DFT results

| crystal | space group | method | Hill shear modulus [GPa] | E_VRH [GPa] | elastic tensor component C11 [GPa] | elastic tensor component C12 [GPa] | elastic tensor component C13 [GPa] | elastic tensor component C33 [GPa] |
|---|---|---|---|---|---|---|---|---|
| GaSc₃N₄ | P4/mmm | SevenNet-0 (machine-learned potential) | 124.8 | 316.1 | 406.1 | 143.6 | 142.0 | 366.1 |